First-principles data

## Mo(110)-(2×1)-O, 0.5 ML O in threefold hollow sites, one impact of a neutral 50 eV Ar atom, θ = 0°, impact point 0.1 Å from the uppermost Mo atom, impact parameters 1.77 Å and 1.78 Å to two O atoms at +1.1 Å and +1.1 Å relative to the top, T_s = 0 K
r²SCAN molecular dynamics results
remark: not checked against measurements; one trajectory, not a mean
exit energy of the reflected Ar: 14.31 eV
retained energy fraction of reflected Ar: 28.6 %
θ_f (scattered Ar, from normal): 39 °
deflection angle of the reflected Ar from its incoming direction: 141 °